Simulation summary

## amorphous In-Zn-O with In:Zn = 2:1, O atom (bonded to 3 In and 1 Zn; 2.96 Å from the defect) at interstitial H (charge -1; as H on metal; nearest metals Zn at 1.8 Å, In at 1.9 Å, Zn at 2.3 Å, Zn at 2.9 Å and In at 3.5 Å)
DFT (r2SCAN) results
remark: not checked against measurements; a learned potential made the glass; usually not the lowest form at this charge; without the cell's charged background, about 0.2 eV higher per unit of positive charge; with the core hole its sign may differ
initial-state O 1s core-level binding energy shift relative to the O average in the defect-free film: 0.25 eV
initial-state contribution to the O 1s binding energy shift, referenced to the same atom with no defect present: 0.03 eV

## ZrO2 (polar orthorhombic Pca2₁) doped with Er on 6.25% of the cation sublattice and charge-balanced by vacancies on 1.56% of O sites, (001) film at 0% biaxial strain, one quasi-random Zr30Er2O63 cell, uniform polarization reversal with the polar and spacer layers swapping roles
r2SCAN+rVV10 results
average relative displacement of anions and cations on polarization reversal: 0.528 angstrom
Z* of an anion averaged over its travel: -1.97 e